crystal; space group; case; theory; volume [Å³ per atom]
lanthanum scandium hafnium oxide (LaScHf2O7); C2, no. 5; uniaxial [010] strain of -0.8%; DFT (PBEsol); 15.4